First-principles data

Compound, Symmetry, Case, Theory, Mean density of states in a window of roughly ±0.4 eV centred on E_F [states/eV per atom]
Ga4B2P5Sb, #156, "mercury at the gallium position (Hg_Ga) (site 2 of 4), substituted fraction x = 1/16", PBE, 0.100